Computed values

We ran r2SCAN meta-GGA on an O atom (bonded to 3 In and 1 Ga; 3.30 Å from the defect) at an O vacancy (charge 0; the missing O was bonded to 2 In and 1 Ga; nearest metals Ga at 1.6 Å, In at 1.9 Å, In at 2.6 Å, In at 3.5 Å and In at 3.7 Å) in a-In–Ga–Zn–O with cation ratio In:Ga:Zn = 3:1:1 (remark: not checked against measurements; a learned potential made the glass; it may ionize in a larger cell; with the core hole its sign may differ) and found that its initial-state O 1s binding-energy shift (relative to its element's mean in the defect-free film) is 0.37 eV and its initial-state O 1s binding-energy shift (relative to the same atom without the defect) is -0.19 eV. When an O atom (bonded to 2 In, 1 Ga and 1 Zn; 2.89 Å from the defect) at an O vacancy holding one H (charge +1; as H on metal; the missing O was bonded to 3 In; nearest metals In at 2.0 Å, In at 2.1 Å, In at 2.3 Å, Zn at 3.1 Å and In at 3.1 Å) in non-crystalline InGaZnO₄ is calculated with r2SCAN meta-GGA (remark: not checked against measurements; a learned potential made the glass; without the cell's charged background, about 0.2 eV higher per unit of positive charge; with the core hole its sign may differ), the initial-state O 1s binding-energy shift (relative to its element's mean in the defect-free film) is -0.30 eV and the initial-state O 1s binding-energy shift (relative to the same atom without the defect) is 0.01 eV. When an O atom (bonded to 2 In, 1 Ga and 1 Zn; 3.73 Å from the defect) at an O vacancy holding two H (charge 0; as two H on metals; the missing O was bonded to 3 In; nearest metals In at 2.0 Å, In at 2.2 Å, In at 2.3 Å, Ga at 3.0 Å and Zn at 3.1 Å) in a-In–Ga–Zn–O with cation ratio In:Ga:Zn = 4:2:3 is calculated with r2SCAN meta-GGA (remark: not checked against measurements; a learned potential made the glass; with the core hole its sign may differ), the initial-state O 1s binding-energy shift (relative to its element's mean in the defect-free film) is 0.32 eV and the initial-state O 1s binding-energy shift (relative to the same atom without the defect) is 0.03 eV. We ran r2SCAN meta-GGA on an O atom (bonded to 3 Ga; to 4 Ga without the defect; 3.63 Å from the defect) at interstitial H (charge +1; as a hydroxyl; nearest metals Ga at 2.4 Å, Ga at 2.5 Å, Ga at 3.0 Å, Ga at 3.3 Å and Ga at 3.4 Å) in amorphous Ga2O3 (remark: not checked against measurements; a learned potential made the glass; without the cell's charged background, about 0.2 eV higher per unit of positive charge; with the core hole its sign may differ) and found that its initial-state O 1s binding-energy shift (relative to its element's mean in the defect-free film) is 0.48 eV and its initial-state O 1s binding-energy shift (relative to the same atom without the defect) is -0.06 eV. When an O atom (bonded to 4 In; 3.43 Å from the defect) at an O vacancy (charge +2; the missing O was bonded to 3 In and 1 Zn; nearest metals Zn at 2.3 Å, In at 2.3 Å, In at 2.4 Å, In at 2.7 Å and Zn at 3.1 Å) in a-In–Ga–Zn–O with cation ratio In:Ga:Zn = 10:1:1 is calculated with r2SCAN meta-GGA (remark: not checked against measurements; a learned potential made the glass; without the cell's charged background, about 0.2 eV higher per unit of positive charge; with the core hole its sign may differ), the initial-state O 1s binding-energy shift (relative to its element's mean in the defect-free film) is 0.44 eV and the initial-state O 1s binding-energy shift (relative to the same atom without the defect) is 0.23 eV. When an O atom (neighbours In at 2.09 Å (which has 5 O), In at 2.11 Å (6 O), In at 2.20 Å (6 O); 2.98 Å from the defect) at an O vacancy holding one H (charge -1; as H on metal; the missing O was bonded to 3 In and 1 Ga; nearest metals In at 2.1 Å, Ga at 2.2 Å, In at 2.5 Å, In at 2.7 Å and In at 3.7 Å) in a-In-Ga-O (cation ratio In:Ga = 3:1) is calculated with r2SCAN meta-GGA (remark: not checked against measurements; a learned potential made the glass; it may ionize in a larger cell; metals trap two of the electrons, and in HSE06 such forms are almost never as stable as charge +1; without the cell's charged background, about 0.2 eV higher per unit of positive charge; with the core hole its sign may differ), the initial-state O 1s binding-energy shift (relative to its element's mean in the defect-free film) is -0.64 eV and the initial-state O 1s binding-energy shift (relative to the same atom without the defect) is -1.01 eV. We ran r2SCAN meta-GGA on an O atom (bonded to 2 In, 1 Ga and 1 Zn; 2.89 Å from the defect) at an O vacancy holding two H (charge +2; as one H on metal and a hydroxyl; the missing O was bonded to 3 In and 1 Ga; nearest metals Ga at 1.8 Å, In at 2.3 Å, In at 2.5 Å, In at 2.5 Å and Ga at 3.6 Å) in a-In–Ga–Zn–O with cation ratio In:Ga:Zn = 2:1:2 (remark: not checked against measurements; a learned potential made the glass; without the cell's charged background, about 0.2 eV higher per unit of positive charge; with the core hole its sign may differ) and found that its initial-state O 1s binding-energy shift (relative to its element's mean in the defect-free film) is -0.10 eV and its initial-state O 1s binding-energy shift (relative to the same atom without the defect) is -0.05 eV. When an O atom (bonded to 2 In and 1 Ga; 3.44 Å from the defect) at interstitial H (charge -1; as a hydroxyl; nearest metals In at 2.4 Å, In at 2.5 Å, In at 2.6 Å, Ga at 2.8 Å and In at 3.1 Å) in a-In-Ga-O (cation ratio In:Ga = 2:1) is calculated with r2SCAN meta-GGA (remark: not checked against measurements; a learned potential made the glass; the structure isn't a minimum in HSE06; it may ionize in a larger cell; metals trap two of the electrons, and in HSE06 such forms are almost never as stable as charge +1; without the cell's charged background, about 0.2 eV higher per unit of positive charge; with the core hole its sign may differ), the initial-state O 1s binding-energy shift (relative to its element's mean in the defect-free film) is -0.67 eV and the initial-state O 1s binding-energy shift (relative to the same atom without the defect) is -0.04 eV. When an O atom (neighbours Zn at 1.86 Å (which has 3 O), In at 2.19 Å (5 O), In at 2.28 Å (5 O), In at 2.47 Å (6 O); 3.86 Å from the defect) at an O vacancy (charge 0; the missing O was bonded to 3 In and 1 Ga; nearest metals In at 1.5 Å, In at 1.9 Å, Ga at 2.4 Å, In at 2.8 Å and Zn at 3.2 Å) in amorphous In-Ga-Zn oxide (In:Ga:Zn = 2:1:1) is calculated with r2SCAN meta-GGA (remark: not checked against measurements; a learned potential made the glass; includes a lasting rearrangement of the glass; with the core hole its sign may differ), the initial-state O 1s binding-energy shift (relative to its element's mean in the defect-free film) is 0.59 eV and the initial-state O 1s binding-energy shift (relative to the same atom without the defect) is 0.78 eV. When an O atom (of a hydroxyl; neighbours Zn at 1.95 Å (which has 4 O), In at 2.23 Å (5 O); H at 0.996 Å; 1.0 Å from the defect) at interstitial H (charge -1; as a hydroxyl; nearest metals Zn at 2.4 Å, Zn at 2.5 Å, In at 2.6 Å, Zn at 2.7 Å and In at 2.9 Å) in a-In-Zn-O (cation ratio In:Zn = 1:5) is calculated with r2SCAN meta-GGA (remark: not checked against measurements; a learned potential made the glass; it may ionize in a larger cell; metals trap two of the electrons, and in HSE06 such forms are almost never as stable as charge +1; without the cell's charged background, about 0.2 eV higher per unit of positive charge; with the core hole its sign may differ), the initial-state O 1s binding-energy shift (relative to its element's mean in the defect-free film) is -0.40 eV and the initial-state O 1s binding-energy shift (relative to the same atom without the defect) is -0.35 eV. When an O atom (bonded to 3 In and 1 Ga; to 2 In and 1 Ga without the defect; 3.79 Å from the defect) at interstitial H (charge -1; as a hydroxyl; nearest metals In at 2.2 Å, Zn at 2.4 Å, Zn at 2.5 Å, In at 2.5 Å and In at 2.9 Å) in amorphous In-Ga-Zn oxide (In:Ga:Zn = 5:1:6) is calculated with r2SCAN meta-GGA (remark: not checked against measurements; a learned potential made the glass; metals trap two of the electrons, and in HSE06 such forms are almost never as stable as charge +1; includes a lasting rearrangement of the glass; without the cell's charged background, about 0.2 eV higher per unit of positive charge; with the core hole its sign may differ), the initial-state O 1s binding-energy shift (relative to its element's mean in the defect-free film) is -0.09 eV and the initial-state O 1s binding-energy shift (relative to the same atom without the defect) is -0.04 eV. When an O atom (bonded to 1 In, 2 Ga and 1 Zn; 3.11 Å from the defect) at an O vacancy (charge +2; the missing O was bonded to 2 In and 1 Ga; nearest metals In at 2.2 Å, In at 2.5 Å, Ga at 3.0 Å, Ga at 3.1 Å and In at 3.3 Å) in amorphous In-Ga-Zn oxide (In:Ga:Zn = 3:1:2) is calculated with r2SCAN meta-GGA (remark: not checked against measurements; a learned potential made the glass; includes a lasting rearrangement of the glass; without the cell's charged background, about 0.2 eV higher per unit of positive charge; with the core hole its sign may differ), the initial-state O 1s binding-energy shift (relative to its element's mean in the defect-free film) is -0.09 eV and the initial-state O 1s binding-energy shift (relative to the same atom without the defect) is -0.33 eV. We ran r2SCAN meta-GGA on an O atom (bonded to 2 In, 1 Ga and 1 Zn; 2.77 Å from the defect) at an O vacancy holding one H (charge -1; as H on metal; the missing O was bonded to 1 In and 2 Ga; nearest metals Zn at 1.7 Å, In at 1.8 Å, In at 2.3 Å, In at 2.4 Å and Ga at 3.5 Å) in a-In–Ga–Zn–O with cation ratio In:Ga:Zn = 4:1:1 (remark: not checked against measurements; a learned potential made the glass; metals trap two of the electrons, and in HSE06 such forms are almost never as stable as charge +1; without the cell's charged background, about 0.2 eV higher per unit of positive charge; with the core hole its sign may differ) and found that its initial-state O 1s binding-energy shift (relative to its element's mean in the defect-free film) is 0.04 eV and its initial-state O 1s binding-energy shift (relative to the same atom without the defect) is 0.15 eV. When an O atom (bonded to 3 Ga; 2.60 Å from the defect) at an O vacancy holding one H (charge -1; as H on metal; the missing O was bonded to 2 Ga and 2 Zn; nearest metals Ga at 1.1 Å, Ga at 1.7 Å, Zn at 2.5 Å, Ga at 3.2 Å and Zn at 3.4 Å) in a-Ga-Zn-O (cation ratio Ga:Zn = 2:1) is calculated with r2SCAN meta-GGA (remark: not checked against measurements; a learned potential made the glass; metals trap two of the electrons, and in HSE06 such forms are almost never as stable as charge +1; includes a lasting rearrangement of the glass; without the cell's charged background, about 0.2 eV higher per unit of positive charge; with the core hole its sign may differ), the initial-state O 1s binding-energy shift (relative to its element's mean in the defect-free film) is 0.07 eV and the initial-state O 1s binding-energy shift (relative to the same atom without the defect) is -0.35 eV. When an O atom (bonded to 2 Ga and 1 Zn; 3.54 Å from the defect) at interstitial H (charge -1; as H on metal; nearest metals Ga at 1.6 Å, Zn at 2.1 Å, Ga at 2.6 Å, Zn at 2.7 Å and Ga at 3.1 Å) in a-In–Ga–Zn–O with cation ratio In:Ga:Zn = 1:1:2 is calculated with r2SCAN meta-GGA (remark: not checked against measurements; a learned potential made the glass; usually not the lowest form at this charge; without the cell's charged background, about 0.2 eV higher per unit of positive charge; with the core hole its sign may differ), the initial-state O 1s binding-energy shift (relative to its element's mean in the defect-free film) is -0.12 eV and the initial-state O 1s binding-energy shift (relative to the same atom without the defect) is -0.25 eV. We ran r2SCAN meta-GGA on an O atom (bonded to 4 In; 3.01 Å from the defect) at interstitial H (charge -1; as H on metal; nearest metals In at 1.8 Å, In at 2.0 Å, In at 3.1 Å, In at 3.4 Å and In at 3.4 Å) in non-crystalline In₂O₃ (remark: not checked against measurements; a learned potential made the glass; usually not the lowest form at this charge; includes a lasting rearrangement of the glass; without the cell's charged background, about 0.2 eV higher per unit of positive charge; with the core hole its sign may differ) and found that its initial-state O 1s binding-energy shift (relative to its element's mean in the defect-free film) is -0.23 eV and its initial-state O 1s binding-energy shift (relative to the same atom without the defect) is -0.02 eV. We ran r2SCAN meta-GGA on an O atom (of a hydroxyl; neighbours Zn at 1.98 Å (which has 4 O), In at 2.17 Å (4 O), In at 2.21 Å (6 O); H at 1.012 Å; 1.01 Å from the defect) at interstitial H (charge -1; as a hydroxyl; nearest metals Zn at 2.4 Å, Ga at 2.5 Å, In at 2.7 Å, In at 2.7 Å and In at 2.7 Å) in a-In–Ga–Zn–O with cation ratio In:Ga:Zn = 2:1:3 (remark: not checked against measurements; a learned potential made the glass; metals trap two of the electrons, and in HSE06 such forms are almost never as stable as charge +1; includes a lasting rearrangement of the glass; without the cell's charged background, about 0.2 eV higher per unit of positive charge; with the core hole its sign may differ) and found that its initial-state O 1s binding-energy shift (relative to its element's mean in the defect-free film) is 0.29 eV and its initial-state O 1s binding-energy shift (relative to the same atom without the defect) is 0.87 eV. When an O atom (bonded to 1 Ga and 3 Zn; 3.96 Å from the defect) at an O vacancy holding two H (charge +2; as one H on metal and a hydroxyl; the missing O was bonded to 1 In, 1 Ga and 1 Zn; nearest metals Ga at 2.1 Å, Zn at 2.5 Å, In at 2.7 Å, Zn at 3.3 Å and Ga at 3.5 Å) in a-In–Ga–Zn–O with cation ratio In:Ga:Zn = 1:3:6 is calculated with r2SCAN meta-GGA (remark: not checked against measurements; a learned potential made the glass; without the cell's charged background, about 0.2 eV higher per unit of positive charge; with the core hole its sign may differ), the initial-state O 1s binding-energy shift (relative to its element's mean in the defect-free film) is 0.60 eV and the initial-state O 1s binding-energy shift (relative to the same atom without the defect) is 0.23 eV. We ran r2SCAN meta-GGA on an O atom (bonded to 4 Zn; 3.67 Å from the defect) at interstitial H (charge -1; as a hydroxyl; nearest metals In at 2.4 Å, Zn at 2.5 Å, Zn at 2.6 Å, Zn at 2.8 Å and Zn at 2.9 Å) in a-In-Zn-O (cation ratio In:Zn = 1:3) (remark: not checked against measurements; a learned potential made the glass; it may ionize in a larger cell; metals trap two of the electrons, and in HSE06 such forms are almost never as stable as charge +1; includes a lasting rearrangement of the glass; without the cell's charged background, about 0.2 eV higher per unit of positive charge; with the core hole its sign may differ) and found that its initial-state O 1s binding-energy shift (relative to its element's mean in the defect-free film) is 0.51 eV and its initial-state O 1s binding-energy shift (relative to the same atom without the defect) is 0.11 eV. We ran r2SCAN meta-GGA on an O atom (bonded to 4 Zn; 3.86 Å from the defect) at interstitial H (charge +1; as a hydroxyl; nearest metals Zn at 2.4 Å, Zn at 2.6 Å, Zn at 2.6 Å, Zn at 2.6 Å and Zn at 2.7 Å) in a-Ga-Zn-O (cation ratio Ga:Zn = 1:5) (remark: not checked against measurements; a learned potential made the glass; without the cell's charged background, about 0.2 eV higher per unit of positive charge; with the core hole its sign may differ) and found that its initial-state O 1s binding-energy shift (relative to its element's mean in the defect-free film) is 0.74 eV and its initial-state O 1s binding-energy shift (relative to the same atom without the defect) is 0.11 eV. We ran r2SCAN meta-GGA on an O atom (bonded to 4 Zn; 2.82 Å from the defect) at an O vacancy (charge 0; the missing O was bonded to 1 In, 1 Ga and 2 Zn; nearest metals Ga at 1.6 Å, Zn at 1.7 Å, In at 2.4 Å, Zn at 2.6 Å and Zn at 3.3 Å) in a-In–Ga–Zn–O with cation ratio In:Ga:Zn = 1:1:4 (remark: not checked against measurements; a learned potential made the glass; with the core hole its sign may differ) and found that its initial-state O 1s binding-energy shift (relative to its element's mean in the defect-free film) is -0.31 eV and its initial-state O 1s binding-energy shift (relative to the same atom without the defect) is 0.19 eV. When an O atom (bonded to 1 In, 1 Ga and 2 Zn; 2.93 Å from the defect) at interstitial H (charge -1; as a hydroxyl; nearest metals Zn at 2.4 Å, In at 2.7 Å, Ga at 2.7 Å, Zn at 2.7 Å and In at 2.8 Å) in amorphous In-Ga-Zn oxide (In:Ga:Zn = 1:3:2) is calculated with r2SCAN meta-GGA (remark: not checked against measurements; a learned potential made the glass; metals trap two of the electrons, and in HSE06 such forms are almost never as stable as charge +1; includes a lasting rearrangement of the glass; without the cell's charged background, about 0.2 eV higher per unit of positive charge; with the core hole its sign may differ), the initial-state O 1s binding-energy shift (relative to its element's mean in the defect-free film) is -0.23 eV and the initial-state O 1s binding-energy shift (relative to the same atom without the defect) is -0.50 eV. When an O atom (bonded to 3 Ga; 2.84 Å from the defect) at interstitial H (charge +1; as a hydroxyl; nearest metals Ga at 2.4 Å, Ga at 2.5 Å, Ga at 2.6 Å, Ga at 2.6 Å and In at 2.7 Å) in a-In–Ga–Zn–O with cation ratio In:Ga:Zn = 1:4:1 is calculated with r2SCAN meta-GGA (remark: not checked against measurements; a learned potential made the glass; without the cell's charged background, about 0.2 eV higher per unit of positive charge; with the core hole its sign may differ), the initial-state O 1s binding-energy shift (relative to its element's mean in the defect-free film) is 0.32 eV and the initial-state O 1s binding-energy shift (relative to the same atom without the defect) is 0.10 eV. We ran r2SCAN meta-GGA on an O atom (bonded to 1 In and 3 Zn; 2.85 Å from the defect) at an O vacancy (charge 0; the missing O was bonded to 2 In and 2 Zn; nearest metals Zn at 1.6 Å, In at 2.0 Å, Zn at 2.1 Å, In at 2.3 Å and Zn at 3.4 Å) in a-In-Zn-O (cation ratio In:Zn = 1:1) (remark: not checked against measurements; a learned potential made the glass; it may ionize in a larger cell; with the core hole its sign may differ) and found that its initial-state O 1s binding-energy shift (relative to its element's mean in the defect-free film) is 0.63 eV and its initial-state O 1s binding-energy shift (relative to the same atom without the defect) is 0.24 eV.